Simulation summary

Task: estimate the PBE0-D3(BJ) result for the gas-phase reaction AsH2(tBu) → AsH(tBu) + H.
Answer: As-H bond distance to the departing ligand in the reactant complex 1.522 Å, overall Wiberg-Mayer bond order between the leaving ligand and the rest of the complex 0.98, relaxed force constant of the bond that breaks 277 N/m, net charge on the dissociating ligand in the undissociated reactant from Bader analysis -0.28 e and bond snapping energy (electronic, unrelaxed fragments) 318 kJ mol⁻¹

Q: What does HSE06 on r2SCAN geometries give for an O atom (bonded to 2 In, 1 Ga and 1 Zn at 1.86 to 2.30 Å) in amorphous InGaZnO4 cooled from the melt at 270 K/ps (defect-free, quenched sample 5) (remark: such values missed their lab check; a learned potential made the glass)?
A: The C_Q(¹⁷O) is -2.08 MHz.

Q: What does DFT (LDA) give for In-doped polar orthorhombic HfO2 (Pca2₁) with In on 6.25% of cation sites and charge-compensating vacancies on 1.56% of O sites ((111) film at +2% biaxial strain, one quasi-random Hf30In2O63 cell) (remark: not checked against measurements)?
A: The average clamped static dielectric constant is 23.1, the κ along the surface normal of the film (static, fixed strain) is 21.2, the ε∞ (mean) is 5.11, the static relative permittivity εr along the long axis a at constant strain is 20.0, the static dielectric constant along b at fixed strain is 25.1 and the static dielectric constant along the polar c axis at fixed strain is 24.1.

Q: What does HSE06 ΔSCF give for a Si atom (bonded to 3 O at 1.62 to 1.67 Å and 1 Si at 2.39 Å; 1.3 Å from the defect's centre; 2.5 Å into the amorphous SiO2 from the Si/SiO2 interface at the channel's lower face) at an O vacancy (charge 0; 2.2 Å into the amorphous SiO2 from the Si/SiO2 interface at the channel's lower face) in a stack of HfO2/SiO2/Si(001) (remark: atoms' shifts narrowly missed their lab check; one small model of the interface; the frozen core made Si's shifts 12% too large in test molecules; includes this model's interface dipole)?
A: The ΔEB(Si 2p) referenced to the mean EB inside the Si without the defect is 2.45 eV.

Task: estimate the r2SCAN+rVV10 result for a free-standing (111) film of 3 cation layers cut from monoclinic (P21/c) Hf0.5Zr0.5O2 (Hf and Zr in alternate planes, with 4 H2O taken up on each face per 49 Å² cell) (remark: not checked against measurements; sensitive to the arrangement of H; the k-mesh can miss a band edge).
Answer: surface ionization potential on the side where the vacuum level lies higher 6.44 eV, E_vac − E_VBM at the surface with the lower E_vac 6.33 eV, χ (face with higher E_vac) 1.83 eV, E_vac − E_CBM on the side where the vacuum level is lower 1.72 eV and calculated bandgap energy (counting any surface states) 4.60 eV

Q: What does rev-vdW-DF2 give for CHCHCC* → C2H2* + C2* on Si-terminated CoSi2(111) (remark: not checked against measurements)?
A: The ΔE_rxn (species adsorbed separately) is 0.13 eV.

Task: estimate the rev-vdW-DF2//r2SCAN+rVV10 result for SiH2Cl2 adsorbate on a bare hexagonal La2O3(0001) slab (coverage 0.83 per nm², intact) (remark: not checked against measurements; at best metastable, as a reacted form is lower in r2SCAN+rVV10).
Answer: electronic adsorption energy ΔE_ads, exothermic negative -1.08 eV

Task: estimate the ωB97M-V//r2SCAN+rVV10 with a CCSD(T) cluster correction result for the reaction O-H* + SiMe2(NMe2)2 → O-SiMe(NMe2)2* + CH4 (first ligand exchange) on α-cristobalite SiO2(101) with single silanols (one OH per surface Si) at 4.9 per nm² (1.63 nm² cell) (remark: r2SCAN+rVV10 missed its lab check on barriers).
Answer: activation energy with respect to the adsorbed reactant 2.14 eV, transition-state energy relative to the separated reactants 1.18 eV, Ea,rev (from adsorbed products) 3.40 eV and energetic span of the reaction path, desorption included (largest rise from any state to a later one) 2.14 eV

Task: estimate the rev-vdW-DF2 result for SiIOCH(CH2N(CH3)2)(CH3)* + I* formation from SiI2OCH(CH2N(CH3)2)(CH3)* on (100)-oriented, nickel-terminated δ-Ni2Si (axes chosen so that b < a < c).
Answer: TS Si···I distance (bond cleavage) 3.33 Å, magnitude of the imaginary vibrational wavenumber at the saddle point, slab kept rigid 32 1/cm, Bader charge on the adsorbate in the transition state (net) 0.09 e and ΔZPE‡ (forward) -0.01 eV

Task: estimate the PBEsol ΔSCF on r2SCAN+rVV10 geometries result for a surface Ir atom (bonded to 9 Ir, and to C of the adsorbate; 0.1 Å above the adsorbate-free surface's top heavy atom) beside intact adsorbed HCHO on Ir(111) (clean surface) (coverage 0.98 per nm²) (remark: at best metastable, as a reacted form is lower).
Answer: Fermi-referenced Ir 4f7/2 XPS binding energy calibrated to a single measured peak 60.47 eV and Ir 4f7/2 relative binding energy (substrate line set to zero) -0.34 eV

Q: What does CCSD(T)//ωB97X-D3(BJ) give for gaseous NbMe2 (name: dimethylniobium) (remark: not checked against measurements; spin-contaminated)?
A: The vertical EA is 0.61 eV.

Q: What does transition-state theory on rev-vdW-DF2//r2SCAN+rVV10 give for the reaction HfCl4 → HfCl3* + Cl* at a full inhibitor layer of pyridine (bound by pyridine → C5H4N* + H*; 3.8 per nm²), less one molecule per cell, on bare C54-phase TiSi2(001) (1.57 nm² cell, gas at 10 Pa) (remark: not checked against measurements; a higher saddle may lie on the way; the slab has a lower form; with estimated vibrations)?
A: The Arrhenius parameter Ea for the rate constant from the adsorbed state at 250 °C is 0.56 eV, the log10(k/s⁻¹) from the adsorbed state at 250 °C is 7.7, the log10 of the rate constant of the reverse reaction in s⁻¹ at 250 °C is 12.4 and the log10 of the site-normalized forward reaction rate in s⁻¹ at 250 °C, treating the reaction as irreversible is 1.2.